{"compound": "ordered Zn2Se0.5S0.5Po", "space_group": "I-4", "method": "HSE06 hybrid DFT", "calculated band gap [eV]": 1.24}
{"compound": "ordered In0.75Ga0.25Se0.5S0.5", "space_group": "Cm", "method": "B1WC", "calculated band gap [eV]": 2.11}
{"compound": "K3Ag3As2", "space_group": "R-3m", "method": "r2SCAN meta-GGA", "calculated band gap [eV]": 1.39}
{"compound": "ZrFe4Au", "space_group": "F-43m", "system": "-1.5% biaxial strain in the (001) plane, other dimensions held", "method": "r2SCAN meta-GGA", "calculated band gap [eV]": 0.00}
{"compound": "LiIrTe2", "space_group": "P-3m1", "method": "r2SCAN+SOC", "calculated band gap [eV]": 0.26}
{"compound": "Sr2AuAs", "space_group": "R-3m", "method": "B1WC", "calculated band gap [eV]": 0.76}
{"compound": "FeCoNi2", "space_group": "P4/mmm", "method": "DFT-LDA", "calculated band gap [eV]": 0.00}
{"compound": "ordered Cd0.2Hg0.8S0.2Te0.8", "space_group": "Imm2", "system": "lattice parameters set to MgHg4STe4 values", "method": "HSE06 hybrid DFT", "calculated band gap [eV]": 0.16}
{"compound": "Fe2BiSbO8", "space_group": "Immm", "system": "+2.4% uniaxial strain along [100], other dimensions held", "method": "DFT (PBEsol)", "remark": "doubtful: the gap is so narrow that the bands may be crossed or inverted", "calculated band gap [eV]": 0.06}
{"compound": "AsSeBr", "space_group": "P6_3mc", "method": "HSE06+D3(BJ)", "calculated band gap [eV]": 1.55}
{"compound": "ordered Sn0.125Si0.875", "space_group": "R3", "system": "+4.5% (0001) biaxial strain", "method": "DFT (PBEsol)", "calculated band gap [eV]": 0.00}
{"compound": "YNaSSe", "space_group": "Cmmm", "method": "DFT (PBEsol)", "calculated band gap [eV]": 1.54}
{"compound": "BaScAs", "space_group": "P4/nmm", "method": "DFT (PBEsol)", "calculated band gap [eV]": 0.00}
{"compound": "Co2C", "space_group": "Pnnm", "system": "-1.2% uniaxial strain along [100]", "method": "DFT-LDA", "calculated band gap [eV]": 0.00}
{"compound": "Cu5ZnSe", "space_group": "P4/mmm", "method": "HSEsol", "calculated band gap [eV]": 0.00}
{"compound": "BaAuO2", "space_group": "P6_3/mmc", "system": "[0001]–[11-20] shear strain: +3.38%", "method": "HSE06 hybrid DFT", "remark": "doubtful: the cell isn't fully relaxed", "calculated band gap [eV]": 0.00}
{"compound": "La3Cd2", "space_group": "I4/mmm", "method": "r2SCAN meta-GGA", "calculated band gap [eV]": 0.00}
{"compound": "Sn4SiGe5", "space_group": "Imm2", "method": "optB88-vdW", "calculated band gap [eV]": 0.00}
{"compound": "Hf2ZrSSe5", "space_group": "Cm", "method": "rVV10", "calculated band gap [eV]": 0.44}
{"compound": "La3SnC", "space_group": "I4mm", "method": "HSE06 hybrid DFT", "calculated band gap [eV]": 0.00}
{"compound": "AuSn", "space_group": "Pm-3m", "method": "HISS", "calculated band gap [eV]": 0.00, "expt.": "AuSn (B8_1, P63/mmc): band gap = 0 eV (a metal, no gap)"}
{"compound": "ordered CdSe0.5Te0.5", "space_group": "R3m", "method": "SCAN", "calculated band gap [eV]": 0.50}
{"compound": "MgMoN2", "space_group": "P63/mmc", "system": "-4.5% biaxial strain in the (10-10) plane, other dimensions held", "method": "DSH", "calculated band gap [eV]": 1.37}
{"compound": "Rb4BeP2", "space_group": "R-3m", "method": "DFT (PBEsol)", "calculated band gap [eV]": 0.95}